First-principles data

Ca2Co3Cd [R-3m] (spins up-up-down) was studied in DFT (PBEsol) (remark: doubtful), where its net magnetization equals 0.0 μB/atom.
Rb3CrO4 [I-42m] was studied in DFT (r2SCAN), where its net magnetization equals 0.1 μB/atom.
FeNiSe2 [#58] was studied in DFT (PBEsol), where its net magnetization equals 0.5 μB/atom.
Within TASK, Co12Cu3Pd [#187] is found to have a net magnetization of 1.4 μB/atom.